First-principles data

When cubic AlCo4W (F-43m, No. 216) is calculated with HSE03 (remark: doubtful: the cell isn't fully relaxed), the computed band gap is 0.0 eV. When Tl3SeO4F (I4/mcm) (-1.2% uniaxial strain along [001]) is calculated with DFT-PBEsol, the hole conductivity effective mass (directional harmonic mean) is 0.855 m₀, the strain energy per atom is 0.285 meV atom⁻¹ and the axial stress under uniaxial loading (tensile positive) is -0.331 GPa. When tetragonal Pt3LaB (P4mm, No. 99) is calculated with PET-OMat-S (machine-learned potential) (remark: without LO-TO splitting), the highest Γ-point phonon frequency is 544 cm^-1. We ran optB86b-vdW on hexagonal HgTe (P6_3/mmc, No. 194) (at 2 GPa) and found that its electronic DOS in a window of about ±0.2 eV centered on the Fermi energy is 0.527 states/eV per atom and its average Fermi velocity is 3.577 10⁵ m/s.